Sr2CuO4 in I4/mmm was studied in r2SCAN, where its reflectance (450 nm) equals 42 %, its reflectance (550 nm) equals 31 %, its reflectance (633 nm) equals 43 % and its reflectance (650 nm) equals 42 %.